Relaxed structures from a DFT study of interstitial H in amorphous In-Ga-Sn oxide (In:Ga:Sn = 4:1:1)

They can include metastable forms and reference structures, such as a clean host or a free molecule. Learned potentials proposed many of the starting structures, and made any amorphous part.

A periodic cell (Ga10HIn40O95Sn10, charge -1), relaxed in r2SCAN:
156
Lattice="12.5734 0 0 0 12.5734 0 0 0 12.5734" pbc="T T T"
Sn 8.529 9.15 0.186
Ga 5.109 1.437 0.311
Sn 12.193 9.946 0.278
O 0.706 1.281 0.385
O 6.694 2.33 0.389
O 3.845 4.471 0.382
In 4.453 6.534 0.428
O 2.547 7.533 0.416
O 4.909 9.196 0.417
O 1.588 10.468 0.431
In 11.244 0.458 0.489
In 0.073 3.401 0.539
O 9.269 7.171 0.706
Ga 5.627 10.933 0.912
O 8.728 4.409 0.989
O 11.508 5.409 0.962
O 12.143 8.08 0.998
O 6.388 6.225 1.105
In 0.963 6.372 1.083
In 2.188 12.431 1.081
O 10.743 2.42 1.165
O 3.687 1.609 1.451
In 2.983 9.335 1.583
O 11.564 11.332 1.612
O 3.858 11.33 1.762
O 1.349 4.313 1.855
O 8.777 9.786 1.974
In 7.231 3.205 2.136
Sn 9.842 5.726 2.193
In 3.566 3.876 2.479
O 4.13 6.275 2.461
O 6.262 11.367 2.628
O 1.244 9.532 3.061
O 9.296 0.253 3.232
In 4.302 0.447 3.246
O 5.708 4.218 3.169
Sn 6.189 6.274 3.19
O 1.073 6.818 3.223
In 10.456 2.251 3.302
O 10.3 7.284 3.311
O 6.825 8.2 3.321
O 11.941 0.874 3.39
O 6.264 1.48 3.44
O 8.152 5.668 3.432
O 2.163 12.421 3.399
O 10.929 4.46 3.454
O 3.798 8.845 3.526
O 8.561 2.897 3.592
In 12.144 8.344 3.603
Sn 8.807 8.753 3.626
In 10.955 11.594 3.664
In 0.445 4.845 3.866
O 10.595 9.67 4.048
Sn 7.478 12.497 3.989
O 3.737 2.425 4.096
Sn 3.134 6.924 4.094
O 2.639 4.908 4.167
In 5.642 9.826 4.205
Ga 1.861 10.72 4.288
O 7.799 10.547 4.593
In 0.847 0.868 4.838
O 0.637 2.974 4.911
O 5.038 6.556 4.893
O 5.08 11.91 4.879
In 8.992 4.356 4.986
O 0.228 11.295 5.022
In 5.625 2.935 5.11
O 10.449 2.747 5.602
O 8.691 8.196 5.56
O 11.96 7.819 5.673
O 7.994 0.751 5.814
In 2.485 3.465 5.771
O 2.821 10.767 5.845
O 7.184 4.085 5.954
O 0.616 5.322 6.012
O 2.644 7.363 6.001
O 10.3 11.495 6.105
O 2.521 1.073 6.211
O 5.811 9.14 6.21
O 10.198 5.347 6.313
Ga 4.065 12.539 6.322
In 10.033 0.941 6.48
O 4.291 3.985 6.515
In 8.653 10.263 6.499
Sn 10.155 7.322 6.585
In 11.931 3.786 6.696
O 12.271 0.783 6.8
O 5.322 1.409 6.76
In 4.74 7.388 6.81
Sn 0.857 7.076 6.978
In 12.215 11.162 7.034
Ga 2.501 10.088 7.542
O 7.201 11.269 7.623
O 0.852 9.047 7.653
In 7.177 0.887 7.813
O 1.352 3.3 7.766
O 9.793 8.992 7.802
In 7.332 4.821 7.869
O 4.254 11.668 7.943
O 3.85 8.934 8.028
Sn 5.574 10.141 7.977
In 1.397 1.126 8.071
O 5.579 5.978 8.12
O 11.601 6.844 8.078
In 4.42 2.895 8.229
O 8.589 6.616 8.164
O 9.322 1.195 8.397
O 1.545 11.473 8.439
H 8.872 4.102 8.603
O 6.473 2.981 8.696
O 11.499 3.977 8.804
O 1.631 6.404 8.823
O 11.524 10.776 8.929
O 3.209 1.484 9.105
O 6.284 8.577 9.058
In 11.669 8.721 9.107
In 10.107 5.535 9.202
In 8.336 8.405 9.408
In 0.937 4.507 9.562
O 0.067 1.25 9.735
O 3.763 4.391 9.759
Ga 5.102 5.677 9.844
In 10.582 2.041 9.875
O 6.675 0.597 9.96
O 8.484 10.518 10.004
O 5.459 10.835 10.061
In 4.374 0.111 10.164
O 10.243 7.637 10.219
O 2.956 9.388 10.533
In 1.425 10.813 10.517
In 10.338 11.313 10.486
In 1.975 7.551 10.685
Ga 7.099 11.509 10.735
In 6.867 2.711 10.773
O 6.533 4.951 10.792
O 8.878 2.853 10.914
O 4.29 6.941 10.909
O 0.272 8.921 10.88
In 5.031 8.951 10.866
Ga 1.221 1.374 11.119
O 4.702 2.194 11.215
O 1.691 3.211 11.218
O 2.48 0.005 11.307
O 9.697 5.356 11.267
O 10.04 0.535 11.383
O 11.519 3.294 11.409
Ga 3.506 3.585 11.404
O 0.613 6.023 11.425
O 7.482 8.024 11.427
O 12.267 11.542 11.545
In 11.077 6.916 11.995
O 10.297 9.74 12.022
In 7.799 5.996 12.141
Ga 9.859 3.643 12.235
O 5.277 12.327 12.236
O 7.261 10.726 12.426

A periodic cell (Ga10HIn40O95Sn10, charge -1), relaxed in HSE06:
156
Lattice="12.5734 0 0 0 12.5734 0 0 0 12.5734" pbc="T T T"
Sn 8.539 9.156 0.18
Ga 5.115 1.441 0.313
Sn 12.2 9.957 0.272
O 0.726 1.292 0.369
O 6.686 2.349 0.395
O 3.843 4.455 0.384
In 4.438 6.512 0.435
O 2.556 7.53 0.444
O 4.891 9.228 0.399
In 11.27 0.471 0.451
In 0.065 3.411 0.543
O 1.584 10.476 0.461
O 9.276 7.166 0.714
Ga 5.631 10.937 0.917
O 8.739 4.411 0.996
O 11.499 5.416 0.964
O 12.145 8.095 0.97
O 6.376 6.252 1.11
In 0.951 6.39 1.091
In 2.202 12.434 1.074
O 10.767 2.408 1.167
O 3.697 1.591 1.455
In 2.985 9.342 1.592
O 11.56 11.358 1.584
O 1.336 4.327 1.845
O 3.854 11.338 1.773
O 8.744 9.758 1.973
In 7.24 3.2 2.139
Sn 9.849 5.731 2.196
In 3.579 3.898 2.489
O 4.129 6.232 2.469
O 6.263 11.344 2.64
O 1.247 9.52 3.093
O 9.282 0.25 3.242
O 5.731 4.216 3.166
Sn 6.195 6.27 3.189
O 1.065 6.813 3.228
In 4.289 0.451 3.253
In 10.454 2.258 3.29
O 10.305 7.294 3.303
O 11.915 0.878 3.429
O 10.937 4.461 3.444
O 8.159 5.667 3.427
O 6.838 8.182 3.357
O 2.146 12.433 3.4
O 6.269 1.462 3.457
O 3.82 8.803 3.5
O 8.573 2.904 3.583
In 12.146 8.344 3.636
Sn 8.815 8.751 3.627
In 10.945 11.602 3.632
In 0.448 4.841 3.865
O 10.599 9.685 4.011
Sn 7.475 12.482 3.993
O 3.758 2.439 4.084
Sn 3.137 6.912 4.09
O 2.628 4.904 4.17
In 5.646 9.813 4.206
Ga 1.832 10.744 4.293
O 7.794 10.547 4.605
In 0.833 0.872 4.847
O 0.651 2.976 4.908
O 5.034 6.549 4.885
O 5.049 11.903 4.867
In 8.987 4.356 4.981
O 0.208 11.313 5.035
In 5.636 2.919 5.115
O 10.452 2.756 5.609
O 8.723 8.22 5.557
O 11.947 7.827 5.69
O 7.989 0.73 5.818
In 2.496 3.443 5.756
O 2.798 10.748 5.838
O 7.19 4.072 5.956
O 0.578 5.332 6.005
O 2.637 7.327 5.998
O 10.292 11.508 6.13
O 2.523 1.066 6.204
O 5.791 9.133 6.211
O 10.169 5.363 6.301
Ga 4.071 12.535 6.326
In 10.021 0.952 6.467
O 4.29 3.947 6.512
In 8.661 10.27 6.502
Sn 10.148 7.325 6.598
In 11.924 3.793 6.693
O 12.276 0.794 6.807
O 5.339 1.397 6.767
In 4.731 7.381 6.799
Sn 0.847 7.068 6.979
In 12.202 11.198 7.043
Ga 2.494 10.071 7.529
O 7.197 11.247 7.627
O 1.344 3.296 7.746
O 0.863 9.015 7.667
In 7.184 0.864 7.816
O 9.771 8.984 7.811
In 7.337 4.824 7.859
O 4.253 11.643 7.925
O 3.852 8.925 8.017
Sn 5.569 10.128 7.975
In 1.408 1.131 8.064
O 5.594 5.995 8.121
O 11.588 6.848 8.073
In 4.444 2.889 8.232
O 8.587 6.618 8.18
O 9.325 1.223 8.379
O 1.534 11.462 8.425
H 8.865 4.109 8.615
O 6.481 2.99 8.705
O 11.497 3.996 8.799
O 1.596 6.382 8.836
O 11.508 10.761 8.917
O 3.231 1.474 9.083
O 6.282 8.605 9.096
In 11.671 8.716 9.099
In 10.103 5.548 9.209
In 8.337 8.408 9.418
In 0.931 4.485 9.533
O 0.082 1.275 9.724
O 3.807 4.388 9.755
Ga 5.126 5.689 9.85
In 10.579 2.044 9.871
O 6.675 0.592 9.956
O 8.487 10.521 10.016
O 5.435 10.846 10.065
In 4.383 0.123 10.173
O 10.261 7.64 10.225
O 2.925 9.366 10.524
In 1.421 10.811 10.494
In 10.344 11.294 10.485
In 1.943 7.545 10.692
Ga 7.086 11.496 10.733
In 6.874 2.721 10.772
O 6.542 4.958 10.815
O 8.881 2.835 10.931
O 4.302 6.939 10.925
O 0.271 8.938 10.863
In 4.982 8.967 10.863
Ga 1.234 1.383 11.108
O 4.707 2.193 11.218
O 1.704 3.221 11.176
O 2.479 0 11.286
O 9.69 5.361 11.265
O 10.082 0.527 11.35
O 11.517 3.292 11.417
Ga 3.516 3.591 11.392
O 7.534 8.017 11.432
O 0.607 6.049 11.456
O 12.283 11.532 11.531
In 11.071 6.916 12.002
O 10.3 9.758 12.034
Ga 9.859 3.66 12.228
In 7.8 6.006 12.16
O 5.288 12.333 12.247
O 7.261 10.718 12.422

A periodic cell (Ga10HIn40O95Sn10, charge -1), relaxed in r2SCAN:
156
Lattice="12.5734 0 0 0 12.5734 0 0 0 12.5734" pbc="T T T"
Sn 8.54 9.151 0.144
Sn 12.181 9.991 0.241
Ga 5.102 1.426 0.3
In 11.205 0.495 0.424
O 0.674 1.302 0.382
O 6.697 2.297 0.382
O 3.861 4.497 0.397
In 4.497 6.558 0.436
O 4.962 9.223 0.42
O 1.579 10.524 0.399
In 0.057 3.45 0.502
O 2.633 7.606 0.475
O 9.292 7.175 0.68
Ga 5.66 10.952 0.888
O 8.72 4.402 0.96
O 11.541 5.425 0.981
O 6.425 6.22 1.1
In 1.041 6.408 1.106
O 12.164 8.152 1.054
In 2.166 12.479 1.081
O 10.709 2.433 1.156
O 3.686 1.639 1.438
In 3.008 9.397 1.573
O 11.538 11.371 1.565
O 3.862 11.376 1.734
O 1.351 4.308 1.863
O 8.759 9.798 1.931
In 7.226 3.222 2.104
Sn 9.847 5.722 2.168
In 3.559 3.884 2.481
O 4.154 6.245 2.461
O 6.269 11.367 2.611
O 1.291 9.576 3.025
O 9.289 0.248 3.187
In 4.305 0.443 3.231
O 5.715 4.207 3.177
Sn 6.205 6.266 3.186
O 1.109 6.831 3.216
In 10.436 2.242 3.279
O 10.306 7.275 3.308
O 6.832 8.195 3.304
O 11.941 0.88 3.372
O 6.254 1.466 3.428
O 8.16 5.659 3.412
In 12.162 8.382 3.437
O 2.168 12.447 3.395
O 10.92 4.47 3.454
O 3.828 8.848 3.512
O 8.534 2.889 3.568
Sn 8.809 8.765 3.577
In 10.953 11.606 3.63
In 0.443 4.857 3.87
O 10.609 9.67 3.979
Sn 7.486 12.487 3.962
O 3.741 2.422 4.092
Sn 3.156 6.932 4.063
O 2.637 4.916 4.185
In 5.657 9.818 4.197
Ga 1.866 10.745 4.281
O 7.804 10.534 4.579
In 0.831 0.879 4.824
O 0.636 2.984 4.918
O 5.053 6.548 4.891
O 5.072 11.9 4.867
In 9.003 4.345 4.955
O 0.225 11.308 4.99
In 5.651 2.9 5.081
O 10.434 2.712 5.514
O 12.085 7.884 5.544
O 8.723 8.182 5.503
In 2.508 3.427 5.742
O 7.987 0.745 5.775
O 2.807 10.805 5.852
O 7.209 4.043 5.959
O 0.543 5.341 6.027
O 2.66 7.384 5.957
O 10.29 11.471 6.069
O 2.519 1.083 6.212
O 5.806 9.121 6.202
O 10.09 5.424 6.307
Ga 4.048 12.513 6.309
Sn 10.319 7.372 6.371
In 10.021 0.936 6.476
O 4.31 3.95 6.512
In 8.661 10.222 6.498
In 11.897 3.734 6.688
O 12.264 0.784 6.78
O 5.341 1.379 6.765
In 4.693 7.403 6.798
Sn 0.91 7.119 6.945
In 12.22 11.16 6.995
O 0.843 9.104 7.6
Ga 2.505 10.133 7.563
O 7.192 11.221 7.592
O 1.308 3.313 7.743
In 7.187 0.802 7.78
In 7.208 4.854 7.817
O 9.691 8.802 7.775
O 4.242 11.649 7.938
O 11.642 6.895 7.96
O 3.836 8.948 8.027
Sn 5.574 10.11 7.976
In 1.385 1.127 8.071
O 5.456 5.974 8.118
In 4.477 2.843 8.205
O 9.266 0.922 8.397
O 10.667 3.566 8.375
O 1.522 11.495 8.461
O 8.497 6.199 8.624
O 6.53 3.042 8.684
O 1.799 6.588 8.777
O 11.398 10.729 8.817
O 6.301 8.53 9.036
O 3.225 1.493 9.08
In 11.692 8.717 9.085
In 10.37 5.467 9.237
In 8.347 8.259 9.417
In 1.367 4.607 9.454
O 0.052 1.251 9.705
H 12.214 4.981 9.699
In 10.5 1.984 9.796
O 3.656 4.402 9.772
O 6.647 0.596 9.924
Ga 5.043 5.69 9.859
O 8.479 10.437 9.972
O 5.489 10.823 10.03
In 4.367 0.091 10.153
O 10.329 7.599 10.204
In 10.31 11.311 10.423
O 3.02 9.475 10.562
In 1.458 10.871 10.553
In 2.023 7.658 10.733
Ga 7.134 11.498 10.675
In 6.839 2.706 10.779
O 8.834 2.912 10.827
O 6.409 4.929 10.861
O 4.274 6.973 10.921
O 0.299 9 10.851
In 5.094 8.957 10.881
Ga 1.164 1.42 11.115
O 4.708 2.207 11.198
O 2.473 0.077 11.301
O 9.947 0.515 11.345
O 1.7 3.23 11.258
O 9.759 5.337 11.29
O 11.481 3.175 11.39
O 7.472 7.999 11.424
Ga 3.507 3.571 11.461
O 12.23 11.582 11.489
O 0.712 6.204 11.583
In 11.137 6.91 12.011
O 10.305 9.73 11.975
In 7.826 5.963 12.099
Ga 9.844 3.607 12.195
O 5.264 12.327 12.207
O 7.283 10.744 12.382

A periodic cell (Ga10HIn40O95Sn10, charge -1), relaxed in HSE06:
156
Lattice="12.5734 0 0 0 12.5734 0 0 0 12.5734" pbc="T T T"
Sn 8.549 9.158 0.133
Sn 12.189 10.003 0.242
Ga 5.112 1.437 0.304
In 11.232 0.515 0.381
O 0.696 1.305 0.369
O 6.693 2.325 0.39
O 3.86 4.479 0.403
In 4.482 6.53 0.441
O 4.947 9.255 0.401
O 1.578 10.529 0.42
In 0.058 3.456 0.504
O 2.643 7.599 0.509
O 9.3 7.173 0.687
Ga 5.666 10.957 0.887
O 8.732 4.407 0.966
O 11.531 5.432 0.987
O 6.412 6.245 1.105
In 1.026 6.431 1.122
O 12.162 8.177 1.06
In 2.181 12.48 1.073
O 10.734 2.423 1.162
O 3.698 1.623 1.443
O 11.536 11.405 1.533
In 3.011 9.4 1.583
O 3.856 11.381 1.741
O 1.339 4.322 1.857
O 8.716 9.775 1.923
In 7.239 3.229 2.108
Sn 9.851 5.727 2.173
In 3.568 3.9 2.489
O 4.152 6.208 2.469
O 6.266 11.355 2.616
O 1.299 9.565 3.052
O 9.28 0.246 3.195
In 4.298 0.442 3.233
O 5.735 4.206 3.175
Sn 6.207 6.264 3.185
O 1.103 6.826 3.226
In 10.435 2.249 3.271
O 10.3 7.285 3.3
O 6.844 8.177 3.34
O 11.918 0.887 3.414
O 6.258 1.45 3.446
O 8.161 5.652 3.404
O 2.155 12.457 3.397
O 10.923 4.476 3.454
In 12.162 8.383 3.45
O 3.849 8.811 3.492
O 8.545 2.895 3.564
Sn 8.815 8.767 3.57
In 10.95 11.617 3.591
In 0.444 4.852 3.877
O 10.614 9.689 3.925
Sn 7.484 12.471 3.955
O 3.763 2.431 4.079
Sn 3.157 6.92 4.057
O 2.625 4.909 4.189
In 5.661 9.804 4.2
Ga 1.843 10.764 4.286
O 7.795 10.534 4.581
In 0.821 0.876 4.835
O 0.655 2.98 4.92
O 5.045 6.544 4.885
O 5.044 11.888 4.854
In 9.001 4.347 4.951
O 0.209 11.32 5.001
In 5.67 2.883 5.081
O 10.438 2.722 5.524
O 8.756 8.222 5.492
O 12.061 7.886 5.552
In 2.535 3.391 5.716
O 7.983 0.712 5.769
O 2.789 10.792 5.847
O 2.644 7.35 5.949
O 7.215 4.031 5.962
O 0.482 5.348 6.023
O 10.282 11.472 6.093
O 2.526 1.072 6.207
O 5.785 9.114 6.206
O 10.015 5.452 6.32
Ga 4.054 12.5 6.309
In 10.009 0.937 6.449
Sn 10.308 7.376 6.382
O 4.319 3.912 6.505
In 8.663 10.222 6.493
In 11.917 3.707 6.692
O 12.268 0.79 6.788
O 5.364 1.364 6.772
In 4.67 7.401 6.785
Sn 0.892 7.112 6.939
In 12.206 11.18 7.003
Ga 2.491 10.117 7.547
O 0.838 9.084 7.595
O 7.192 11.19 7.599
O 1.332 3.302 7.716
In 7.194 0.763 7.773
In 7.196 4.873 7.798
O 9.659 8.783 7.782
O 4.249 11.63 7.924
O 11.629 6.897 7.96
O 3.829 8.943 8.015
Sn 5.564 10.096 7.979
In 1.402 1.118 8.067
O 5.456 6 8.118
In 4.498 2.829 8.2
O 9.258 0.987 8.361
O 10.723 3.598 8.398
O 1.514 11.481 8.453
O 6.515 3.09 8.705
O 8.475 6.185 8.66
O 1.778 6.577 8.77
O 11.38 10.707 8.806
O 3.249 1.482 9.065
O 6.292 8.556 9.077
In 11.694 8.708 9.084
In 10.365 5.484 9.241
In 1.379 4.584 9.41
In 8.34 8.256 9.425
O 0.077 1.271 9.697
H 12.254 4.984 9.737
In 10.505 2.001 9.786
O 3.667 4.407 9.767
O 6.649 0.593 9.914
Ga 5.051 5.697 9.861
O 8.485 10.442 9.985
O 5.466 10.833 10.035
In 4.383 0.106 10.165
O 10.342 7.599 10.21
In 10.322 11.289 10.428
In 1.46 10.868 10.541
O 2.99 9.45 10.552
In 1.995 7.647 10.727
Ga 7.123 11.487 10.67
In 6.844 2.728 10.778
O 8.837 2.89 10.847
O 0.299 9.012 10.837
O 6.403 4.945 10.891
O 4.272 6.969 10.934
In 5.043 8.97 10.88
Ga 1.187 1.427 11.106
O 4.718 2.212 11.202
O 1.717 3.232 11.237
O 2.48 0.066 11.284
O 9.999 0.512 11.301
O 9.754 5.339 11.288
O 11.482 3.169 11.407
Ga 3.516 3.576 11.45
O 7.519 7.993 11.428
O 12.246 11.569 11.477
O 0.687 6.251 11.619
In 11.129 6.91 12.021
O 10.312 9.741 11.989
In 7.827 5.974 12.116
Ga 9.847 3.621 12.192
O 5.28 12.34 12.217
O 7.286 10.74 12.376
